Simulation summary

LDA gives Pb3 Se1 Sn1 Te3 [P4/mmm, #123] (biaxially strained by +2% in the (001) plane) (remark: without LO-TO splitting) a maximum zone-center phonon frequency (no LO-TO splitting) of 125 1/cm.